r2SCAN predicts that Si2N2O in Cmc21 (sinoite structure, axes c < b < a, in tension along [100], other stresses relaxed) has a lowest normal-mode frequency of a small supercell at tensile strain ε = 20% (centre-of-mass translations omitted, negative for an unstable mode) of 6.97 THz and a lowest normal-mode frequency of a small supercell at tensile strain ε = 27.5% (centre-of-mass translations omitted, negative for an unstable mode) of 1.63 THz.

r2SCAN gives CdSe in F-43m (in tension along [110], other stresses relaxed) a lowest normal-mode frequency of a small supercell at tensile strain ε = 17.5% (centre-of-mass translations omitted, negative for an unstable mode) of 0.96 THz.

r2SCAN predicts that BeCu in Pm3̄m (stretched along [111], otherwise unconstrained) has a lowest normal-mode frequency of a small supercell at tensile strain ε = 7.5% (centre-of-mass translations omitted, negative for an unstable mode) of 2.55 THz and a lowest normal-mode frequency of a small supercell at tensile strain ε = 10% (centre-of-mass translations omitted, negative for an unstable mode) of 1.59 THz.

r2SCAN gives CoSi₂ in Fm3̄m (fluorite structure, P = −2 GPa, (001)[110] shear, remaining stress components relaxed, shear stress and strain measured from the hydrostatically stretched reference) (remark: past the first instability in r2SCAN) a frequency of the softest non-translational phonon mode in a small supercell under 14% shear strain (negative values denote imaginary modes) of -1.49 THz.

r2SCAN predicts that AlCo in Pm3̄m (fully relaxed (001)[100] shear deformation) (remark: run without spin, though a magnetic state lies lower at the highest stress) has a frequency of the softest non-translational phonon mode in a small supercell under 24.5% shear strain (negative values denote imaginary modes) of 2.70 THz.

r2SCAN predicts that BeTe in F4̄3m (stretched along [110], otherwise unconstrained) has a lowest normal-mode frequency of a small supercell at tensile strain ε = 20% (centre-of-mass translations omitted, negative for an unstable mode) of 2.03 THz.

r2SCAN gives AlFe in Pm3̄m (fully relaxed (110)[001] shear deformation) (remark: a lower, probably false magnetic state was set aside; run without spin, though a magnetic state lies lower at the highest stress) a frequency of the softest non-translational phonon mode in a small supercell under 14% shear strain (negative values denote imaginary modes) of 0.77 THz.

PBEsol gives Fe in Im3̄m (fully relaxed (112)[111̄] shear deformation) (remark: past the first instability in PBEsol) a frequency of the softest non-translational phonon mode in a small supercell under 24.5% shear strain (negative values denote imaginary modes) of 2.86 THz, a frequency of the softest non-translational phonon mode in a small supercell under 28% shear strain (negative values denote imaginary modes) of 2.22 THz and a frequency of the softest non-translational phonon mode in a small supercell under 31.5% shear strain (negative values denote imaginary modes) of 1.36 THz.

r2SCAN gives Al₃Nb in I4/mmm (D022 structure, uniaxial tension along [001] at a constant hydrostatic tension of 2 GPa, all other stress components relaxed, stress and strain measured from the hydrostatic state) a lowest normal-mode frequency of a small supercell at tensile strain ε = 12.5% (centre-of-mass translations omitted, negative for an unstable mode) of 2.39 THz and a lowest normal-mode frequency of a small supercell at tensile strain ε = 15% (centre-of-mass translations omitted, negative for an unstable mode) of 1.18 THz.

r2SCAN predicts that CW in P6̄m2 (structure type WC, tensile axis ∥ [21̄1̄3], other σij = 0) has a lowest normal-mode frequency of a small supercell at tensile strain ε = 10% (centre-of-mass translations omitted, negative for an unstable mode) of 3.79 THz and a lowest normal-mode frequency of a small supercell at tensile strain ε = 12.5% (centre-of-mass translations omitted, negative for an unstable mode) of 2.56 THz.

r2SCAN gives MoP in P6̄m2 (WC-type, (0001)[11̄00] shear, other stress components relaxed) a frequency of the softest non-translational phonon mode in a small supercell under 17.5% shear strain (negative values denote imaginary modes) of 2.25 THz.

r2SCAN predicts that Al₂Pt in Fm3̄m (CaF2-type, tensile loading along [111] at a fixed hydrostatic tensile stress of 2 GPa, remaining stresses relaxed, σ and ε referenced to the hydrostatic state) (remark: past the first instability in r2SCAN) has a lowest normal-mode frequency of a small supercell at tensile strain ε = 17.5% (centre-of-mass translations omitted, negative for an unstable mode) of -0.27 THz, a lowest normal-mode frequency of a small supercell at tensile strain ε = 20% (centre-of-mass translations omitted, negative for an unstable mode) of -1.70 THz, a lowest normal-mode frequency of a small supercell at tensile strain ε = 22.5% (centre-of-mass translations omitted, negative for an unstable mode) of -2.45 THz and a lowest normal-mode frequency of a small supercell at tensile strain ε = 25% (centre-of-mass translations omitted, negative for an unstable mode) of -2.86 THz.

r2SCAN gives B₂Ti in P6/mmm (structure type AlB₂, tensile axis ∥ [0001], other σij = 0) (remark: past the first instability in r2SCAN) a lowest normal-mode frequency of a small supercell at tensile strain ε = 27.5% (centre-of-mass translations omitted, negative for an unstable mode) of -3.47 THz.

PBEsol predicts that AlNi₃ in Pm3̄m (L1_2 phase, under uniaxial tensile stress along [100]) has a lowest normal-mode frequency of a small supercell at tensile strain ε = 7.5% (centre-of-mass translations omitted, negative for an unstable mode) of 2.67 THz and a lowest normal-mode frequency of a small supercell at tensile strain ε = 10% (centre-of-mass translations omitted, negative for an unstable mode) of 2.12 THz.

r2SCAN gives Al₃V in I4/mmm (D022 structure, [001] tensile loading, all other stress components relaxed to zero) (remark: run without spin, though a magnetic state lies lower at the highest stress; past the first instability in r2SCAN) a lowest normal-mode frequency of a small supercell at tensile strain ε = 17.5% (centre-of-mass translations omitted, negative for an unstable mode) of 0.30 THz and a lowest normal-mode frequency of a small supercell at tensile strain ε = 20% (centre-of-mass translations omitted, negative for an unstable mode) of -2.49 THz.

r2SCAN gives MoSi2 in P6222 (C40 structure, in tension along [10-10], other stresses relaxed) (remark: treated as a metal, though r2SCAN gives it a small gap) a lowest normal-mode frequency of a small supercell at tensile strain ε = 12.5% (centre-of-mass translations omitted, negative for an unstable mode) of 2.65 THz.

r2SCAN gives NiSi₂ in Fm3̄m (fluorite, sheared on the (111) plane in the [112̄] direction, all other stresses relaxed to zero) a frequency of the softest non-translational phonon mode in a small supercell under 23.8% shear strain (negative values denote imaginary modes) of 2.69 THz.